Compound; Symmetry; Case; Theory; Remark; Result
TaCl5 adsorbed on α-cristobalite SiO2(101) with 2.4 OSiMe3 and 2.4 OH per nm²; -; coverage 0.61 per nm², intact; RPBE-D3//r2SCAN+rVV10; "not checked against measurements; distant slab atoms move, so it may depend on the cell's size; one of several forms of this termination"; E_slab+ads − E_slab − E_ads,free -0.51 eV
carbon (C); Fd-3m; B_C–B_C, energetically preferred configuration in each charge state; r2SCAN; the pair may not be bound; "trace of the relaxation volume tensor for q = -2, EF at the VBM 3.8 Å^3; relaxation volume in charge state -2 with the Fermi level at the conduction band minimum 2.2 Å^3; dE_f/dε_∥ ((001) biaxial strain, tension positive, charge state -2, EF = E_VBM) -191 meV/%; dE_f/dε for uniaxial stress ∥ [110] (ε > 0 in tension, q = -2, EF = E_VBM, min. over orientations) -95 meV/%; max. dE_f/dε over orientations (uniaxial stress ∥ [110], tensile ε > 0, q = -2, EF = E_VBM) -93 meV/%"
Si2H6 on a (2×2)-O overlayer at fcc hollows on Ir(111), θ_O = 1/4 ML; -; coverage 0.98 per nm², reacted: split into SiOH (with O from the surface, on Ir), 4 × H (on Ir) and SiH (on Ir and O), 4 Si-H and 1 Si-Si bonds opened; vdW-DF2; -; closest bonding distance of adsorbate H to surface Ir 1.60 Å
vitreous Sc2O3; -; reaction Sc-O + H2O → Sc-OH + H-O of one molecule with one Sc-O bond, mean value for 3 representative bonds; rev-vdW-DF2 on r2SCAN+rVV10 geometries; "the same calculation in r2SCAN+rVV10 missed its lab check on reaction energies; a learned potential made the glass; the search is unsure in glasses with a metal; many such bonds gave no path; at some sites the attacked bond doesn't fully break"; E(product) − E(empty glass) − E(free molecule) 1.30 eV
the reaction CHCHC(C)O* + O* → CCHC(C)O* + OH* on Mo(321); -; -; optB88-vdW//rev-vdW-DF2; the same calculation in rev-vdW-DF2 missed its lab check; activation barrier with respect to the separately adsorbed reactants 1.32 eV
IGZO (InGaZnO4); P2/m; Zn_Ga center, ordered cations, spin moment of 1 μB in the 0 charge state and 0 μB in the -1 charge state; HSE06; such values missed their lab check; "reorganization energy in charge state 0, from the optimized geometry of charge state -1 0.63 eV; mean number of phonons emitted (Huang–Rhys factor) on relaxing in charge state 0 from the charge -1 geometry 18; effective phonon energy at charge 0, 0/-1 configuration coordinate 26 meV; reorganization energy in charge state -1, from the optimized geometry of charge state 0 1.06 eV; mean number of phonons emitted (Huang–Rhys factor) on relaxing in charge state -1 from the charge 0 geometry 29; effective phonon energy at charge -1, 0/-1 configuration coordinate 32 meV"
zinc-blende gallium(III) phosphide; F-43m; Mo_i center; DD-RSH-CAM; "a lower state may be missing; this method missed its lab check on levels"; "ZPL of the conduction-band-to-defect transition (initial charge state +1) 1.22 eV; reorganisation energy λ for electron capture by a centre of charge +1 0.17 eV; mean energy of the phonons coupled to electron capture by a center of charge +1 29 meV; lower bound on the Huang–Rhys factor S for electron capture in charge state +1 5.7; classical electron capture barrier ΔEb (initial charge +1) 1.68 eV; vertical emission energy for radiative electron capture by the +1 state 1.06 eV"
elementary step SiCl2N(CH3)2* + * → SiClN(CH3)2* + Cl* on tetragonal MoSi2(112) with Si termination; -; -; r2SCAN+rVV10//rev-vdW-DF2; not checked against measurements; surface reaction energy ΔE, each adsorbate in its own cell -0.10 eV
gas-phase dissociative electron attachment e⁻ + borazine → H5B3N3 (SMILES [B]1NBNBN1) + H⁻; -; -; r2SCAN-D4//ωB97X-D3(BJ); not checked against measurements; thermodynamic energy threshold E_thr at 0 K 3.69 eV
elementary step Al(CH3CH(CH2)CH3)3Cl* + TiCl3* → Al(CH3CH(CH2)CH3)2Cl* + Ti(CH3CH(CH2)CH3)Cl3* on the Al termination of Al3Ti(110); -; -; RPBE//rev-vdW-DF2; this method puts whole depositions too far uphill; surface reaction energy ΔE, each adsorbate in its own cell -0.15 eV
bare Ru(0001); -; reaction Si(OH)(OtBu)3 → Si(OtBu)3* + OH* (Si(OH)(OtBu)3 = tris(tert-butoxy)(hydroxy)silane), 1.01 nm² cell, gas at 10 Pa; transition-state theory on optB88-vdW//r2SCAN+rVV10; "r2SCAN+rVV10 missed its lab check on sticking probabilities; a lower path may exist; crowded by its periodic images; with estimated vibrations"; log10 of the surface reaction rate constant relative to the adsorbed state, k in s⁻¹, T = 250 °C 0.9
YPt2Si2; P4/nmm; r2SCAN-relaxed structure; r2SCAN + SOC; -; "Sharvin conductance per unit area through the (001) plane 0.333 ×10¹⁵ S/m²; Sharvin conductance per unit area through the (100) plane 0.629 ×10¹⁵ S/m²; Sharvin conductance per unit area through the (110) plane 0.622 ×10¹⁵ S/m²; Sharvin conductance per unit area through the (101) plane 0.593 ×10¹⁵ S/m²; Sharvin conductance per unit area through the (111) plane 0.604 ×10¹⁵ S/m²"
gaseous Al(tBu)2; -; name: bis(tert-butyl)aluminium; PBE0-D3(BJ)//ωB97X-D3(BJ); -; adiabatic ionization energy 5.86 eV
gas-phase bond fission of GaBr2 yielding GaBr + Br; -; -; PBE0-D3(BJ)//ωB97X-D3(BJ); not checked against measurements; BDE at 0 K 1.66 eV
hydroxylated (-111) surface of monoclinic ZrO2, with 4.5 bridging OH groups per nm²; -; "reaction Ru(chd)(CO)3 → RuC9H8O3* (in which its C bonds to the surface's O; Ru(chd)(CO)3 = tricarbonyl(1,3-cyclohexadiene)ruthenium), cell footprint 1.33 nm²"; optB88-vdW//r2SCAN+rVV10; r2SCAN+rVV10 missed its lab check on barriers; "ETS − EIS, with the adsorbed state as initial state (IS) 0.92 eV; TS energy relative to separated reactants 0.02 eV"
monoclinic hafnia; -; F_O center, charge +1, at a 3-fold site of O, C1 symmetry, atom: the defect's F, with 3 Hf and 2 O as neighbours; r2SCAN; -; "Einstein frequency along the stiffest axis (all other atoms fixed) 470 cm⁻¹; Einstein wavenumber along the intermediate principal axis (all other atoms fixed) 351 cm⁻¹; single-atom vibrational frequency in the softest direction with all other atoms frozen 210 cm⁻¹"
hydroxylated α-Al2O3(0001) surface with 15.3 bridging OH groups per nm²; -; "F atom (bonded to Ti; one of 2 alike) of intact adsorbed TiF4, 0.73 nm⁻² coverage"; PBEsol ΔSCF on r2SCAN+rVV10 geometries; its lab check passed, but had no case like this; F 1s XPS binding energy referred to the vacuum level of the surface before adsorption and calibrated to a single measured peak 689.45 eV
gas-phase reaction Rh(MeCp)(C2H4)2 + NH3 → Rh(NH2)(C2H4)2 + MeCpH; -; -; ωB97M(2)//PBE0-D3(BJ); "not checked against measurements; the saddle lies below the separated products; the barrier from the reactants' complex may be much higher"; single-step enthalpy barrier at 298 K from separated reactants 175.5 kJ/mol
amorphous In-Ga oxide (In:Ga = 1:5); -; "O atom (neighbours Ga at 1.82 Å (which has 4 O), Ga at 1.93 Å (6 O), Ga at 1.98 Å (4 O); 2.76 Å from the defect) at interstitial H (charge -1; as H on metal; nearest metals Ga at 1.7 Å, In at 2.0 Å, Ga at 3.1 Å, Ga at 3.2 Å and Ga at 3.2 Å)"; r2SCAN; "such values missed their lab check; a learned potential made the glass; usually not the lowest form at this charge; includes a lasting rearrangement of the glass"; "¹⁷O quadrupole coupling constant (C_Q) 4.85 MHz; asymmetry parameter of the nuclear quadrupole interaction 0.29"
the reaction Si3H8* → SiH3SiH2SiH2* + H* on Co/Si-terminated CoSi(100); -; -; r2SCAN+rVV10//rev-vdW-DF2; "not checked against measurements; an adsorbate has partly split; the slab's lower magnetic state isn't used"; surface reaction energy ΔE, each adsorbate in its own cell -0.41 eV
N(CH3)2-covered N-terminated ε-TaN(10-11) surface; -; 1.12 nm² of surface per periodic cell; optB88-vdW//rev-vdW-DF2; not checked against measurements; "integral formation energy per adsorbate at 0.9 nm⁻² coverage, vs. CH4(g), NH3(g) and H2(g) -0.08 eV; integral formation energy per adsorbate at 1.8 nm⁻² coverage, vs. CH4(g), NH3(g) and H2(g) -0.10 eV; integral formation energy per adsorbate at 2.7 nm⁻² coverage, vs. CH4(g), NH3(g) and H2(g) -0.09 eV; integral formation energy per adsorbate at 3.6 nm⁻² coverage, vs. CH4(g), NH3(g) and H2(g) -0.11 eV; integral formation energy per adsorbate at 4.5 nm⁻² coverage, vs. CH4(g), NH3(g) and H2(g) 0.12 eV; integral formation energy per adsorbate at 5.4 nm⁻² coverage, vs. CH4(g), NH3(g) and H2(g) 0.49 eV"
V_O near the a-Al2O3/a-InGaZnO4 interface; -; 6.4 Å into the amorphous InGaZnO4 from interface 1, total charge +1, reaction: H in the O vacancy → the vacancy + H on a nearby anion; r2SCAN + transition-state theory with a kT/h prefactor; "one path at one site in one model; may include a change elsewhere in the stack; not checked against measurements"; "lg(kf/s⁻¹), ZPE-corrected, at 125 °C 2.6; lg(kf/s⁻¹), ZPE-corrected, at 400 °C 7.1"
C atom detachment from a C6* chain to give CCCCC* + C* on Rh(111); -; chain-C6: a chain of bare carbon atoms; r2SCAN+rVV10//rev-vdW-DF2; "not checked against measurements; the slab's lower magnetic state isn't used"; surface reaction energy ΔE, each adsorbate in its own cell -0.34 eV
insertion channel of the gas-phase SiCl2 + MoO2I2 reaction leading to MoO2(SiCl2I)I; -; -; ωB97M-V//ωB97X-D3(BJ); "this method missed its lab check on activation energies; a lower saddle may exist"; ΔHTS (298 K, singlet, step 2 of 2, vs. separated reactants) -67.4 kJ/mol